Simulation summary

HSEsol predicts that tetragonal Ag₈Al₇Te₁₆Y (#82) has a calculated energy band gap of 2.13 eV.